Compound  Space group  Case  Functional  Result
silver tetracyanoborate  P4̄3m, no. 215  -  ωB97X  theoretical minimum direct energy gap 11.30 eV
SnPb₂STe₂  P3m1, no. 156  biaxial ε_∥ = +1.6%, (0001) plane  TPSSh  theoretical electronic band gap 0.7 eV